{"formula": "HfRh₂Ag", "sg": "P4/mmm, no. 123", "case": "neutral hafnium antisite on the silver site, 32-atom cell, from the pure elements", "xc": "hybrid DFT (HSE06)", "remark": "doubtful: it includes the strain energy of another functional's geometry", "ΔEf [eV]": -2.67}
{"formula": "Ta₂NbCN₂", "sg": "P3m1, no. 156", "xc": "DFT (r2SCAN)", "V/N [Å3/atom]": 11.0}
{"formula": "K₄AgAu₃C₈", "sg": "Fmmm, no. 69", "xc": "DFT (r2SCAN)", "V/N [Å3/atom]": 24.6}
{"formula": "FePtNi₂", "sg": "I4/mmm, no. 139", "case": "neutral platinum vacancy, 32-atom cell", "xc": "DFT (r2SCAN)", "average outward displacement of the defect's nearest neighbors [Å]": -0.056, "maximum displacement of a host atom from its unrelaxed position [Å]": 0.095}
{"formula": "ordered InP₀.₄Sb₀.₆(010)", "sg": "Immm, no. 71", "case": "8.7 Å film", "xc": "r2SCAN+SOC", "theoretical band gap [eV]": 0.00}
{"formula": "Au12AgZn3", "sg": "P4/mmm", "case": "neutral Zn-on-Au antisite (site 5 of 5), 32-atom cell, from the pure elements", "xc": "OFR2", "remark": "doubtful: it includes the strain energy of another functional's geometry", "ΔEf [eV]": -0.10}
{"formula": "SrZn₂P₂(101)", "sg": "I4/mmm, no. 139", "case": "11.2 Å film", "xc": "DFT (r2SCAN)", "electron affinity (EA) [eV]": 3.64}
{"formula": "Sc₅Co(100)", "sg": "C2/m, no. 12", "case": "10.1 Å film", "xc": "hybrid DFT (HSE06)", "work function Φ [eV]": 3.17}
{"formula": "Pt₅B₂", "sg": "C2/c, no. 15", "xc": "PET-OMat-S (machine-learned potential)", "V/N [Å3/atom]": 13.7}
{"formula": "Sr₂AlBiO₆", "sg": "I4/m, no. 87", "xc": "DFT (r2SCAN)", "remark": "doubtful", "mh* (harmonic average over directions) [mₑ]": 1.288}
{"formula": "Sr6Pt2Au", "sg": "P-31m", "case": "(10-10) surface, 12.9 Å film", "xc": "DFT (r2SCAN)", "theoretical band gap [eV]": 0.00}
{"formula": "YbH₂O₂Cl", "sg": "P2₁/m, no. 11", "case": "hafnium substitutional on ytterbium, 25% Hf", "xc": "DFT-LDA", "N(E) within ~0.4 eV of EF [states/eV per atom]": 0.165}